amorphous 75SiO2-25Al2O3 (mol%) by DFT-r2SCAN (remark: a learned potential made the glass) => low-frequency dielectric constant 4.72
amorphous 67.5SnO2-32.5Ga2O3 (mol%) by DFT-r2SCAN (remark: a learned potential made the glass) => low-frequency dielectric constant 14.1
amorphous 68.4SiO2-18.4Al2O3-13.2B2O3 (mol%) by DFT-r2SCAN (remark: a learned potential made the glass) => low-frequency dielectric constant 4.83
amorphous Sn56Zn32Si12 oxide by DFT-r2SCAN (remark: a learned potential made the glass) => low-frequency dielectric constant 13.6